VPb2I6 (No. 12) was studied in LDA, where its magnetic moment equals 0.3 μB/atom.
LiBC (P-6m2) was studied in LDA, where its volume equals 7 Å³/atom.